a shorted capacitor of tetragonal (P4mm) PbTiO3 (001) between SrO-ended SrRuO3(001) electrodes (17 cation planes thick, ending in TiO2, cubic perovskite SrRuO3 strained to fit the film, abrupt single-domain model, with Nb in place of all the outermost cations at its top interface, polarized away from the top interface, reached by spontaneous reversal from the opposite polarity) was studied in TASK on r²SCAN+rVV10 geometries (remark: not checked against measurements; sensitive to the k-mesh; carriers spilled into the film in r2SCAN+rVV10, so barriers and fields reflect a pinned band edge, not the interface), where its out-of-plane E-field in the film (negative if depolarizing) equals -2.0 MV/cm. a shorted KNbO3 FeCAP (P4mm phase, (001) orientation) with LaO-terminated LaNiO3(001) on both sides (17 cation planes thick, ending in NbO2, cubic perovskite LaNiO3 strained to fit the film, started as one domain, polarity named as it started) was studied in PBEsol on r²SCAN+rVV10 geometries (remark: not checked against measurements; the film split into two opposed domains, so its polarization and field are only means; sensitive to the k-mesh; carriers spilled into the film in r2SCAN+rVV10, so barriers and fields reflect a pinned band edge, not the interface; rough, as the potential in the film isn't linear), where its out-of-plane E-field in the film (negative if depolarizing) equals -0.1 MV/cm. a shorted capacitor of polar (Pca21) Hf0.5Zr0.5O2 (001) between W(110) electrodes (8 cation planes thick, ordered alloy, at +1% biaxial strain, bcc W strained to fit the film, abrupt single-domain model, polarization counted from cubic fluorite) was studied in LDA on r²SCAN+rVV10 geometries (remark: not checked against measurements), where its out-of-plane E-field in the film (negative if depolarizing) equals 2.8 MV/cm. a shorted capacitor with a tetragonal PbTiO3 (001) ferroelectric layer (P4mm) on SrRuO3(001) with SrO termination and under Pd(001) (17 cation planes thick, ending in TiO2, cubic perovskite SrRuO3 and fcc Pd strained to fit the film, abrupt single-domain model, polarized toward the top interface) was studied in PBEsol on r²SCAN+rVV10 geometries (remark: not checked against measurements; sensitive to spin; a band edge is near the Fermi level in r2SCAN+rVV10, so carriers may spill into the film), where its out-of-plane E-field in the film (negative if depolarizing) equals -3.6 MV/cm.